We ran r2SCAN+rVV10 on SrMg3ZnTe5 [P213] and found that its mean atomic volume is 32.5 Å³/atom. When ordered PtSe0.5S0.5 [P-4m2] is calculated with HSE06 hybrid DFT, the computed energy gap is 1.43 eV. When the Na2InGaGe4N8(010) surface [Pc] is calculated with r2SCAN+rVV10, the semilocal ionisation potential IP = E_vac − EV is 5.18 eV and the electron affinity χ from a semilocal functional is 3.21 eV. We ran r2SCAN+rVV10 on RhSiTe [P-3m1] and found that its heat of formation is -0.19 eV/atom.